Calculated properties

amorphous InGaZnO4 (cooled at 270 K/ps), H atom (neighbours Ga at 1.63 Å (which has 3 O), Zn at 2.02 Å (4 O), In at 2.19 Å (5 O); nearest O at 2.54 and 2.63 Å) at an O vacancy holding one H (charge 0; as H on metal; the missing O was bonded to 2 In, 1 Ga and 1 Zn; nearest metals Ga at 1.8 Å, Zn at 1.8 Å, In at 2.3 Å, In at 3.5 Å and In at 3.6 Å); HSE06 on r2SCAN geometries (remark: not checked against measurements; a learned potential made the glass; this form is never the stable one in HSE06); isotropic ¹H hyperfine coupling: 6.5 MHz; principal ¹H hyperfine value (smallest in size): 5.2 MHz; principal ¹H hyperfine value (middle in size): 5.8 MHz; principal ¹H hyperfine value (largest in size): 8.4 MHz
amorphous Ga-Zn oxide (Ga:Zn = 5:1), H atom (neighbours Ga at 1.67 Å (which has 4 O), Ga at 1.94 Å (4 O); nearest O at 2.43 and 2.52 Å) at an O vacancy holding two H (charge +1; as one H on metal and a hydroxyl; the missing O was bonded to 3 Ga; nearest metals Ga at 1.8 Å, Ga at 1.9 Å, Ga at 2.3 Å, Zn at 2.8 Å and Ga at 3.0 Å); r²SCAN (remark: not checked against measurements; a learned potential made the glass; this form is never the stable one in HSE06); isotropic ¹H hyperfine coupling: 21.6 MHz; principal ¹H hyperfine value (smallest in size): 18.6 MHz; principal ¹H hyperfine value (middle in size): 19.4 MHz; principal ¹H hyperfine value (largest in size): 26.6 MHz
amorphous oxide of Ga and Zn in the atomic ratio 1:1, H atom (neighbours Ga at 1.63 Å (which has 4 O), Zn at 1.86 Å (4 O); nearest O at 2.52 and 2.54 Å) at an O vacancy holding one H (charge 0; as H on metal; the missing O was bonded to 2 Ga and 1 Zn; nearest metals Zn at 1.8 Å, Ga at 1.9 Å, Zn at 2.5 Å, Ga at 2.8 Å and Ga at 3.3 Å); r²SCAN (remark: not checked against measurements; a learned potential made the glass; this form is never the stable one in HSE06); isotropic ¹H hyperfine coupling: 7.2 MHz; principal ¹H hyperfine value (smallest in size): 6.1 MHz; principal ¹H hyperfine value (middle in size): 6.2 MHz; principal ¹H hyperfine value (largest in size): 9.3 MHz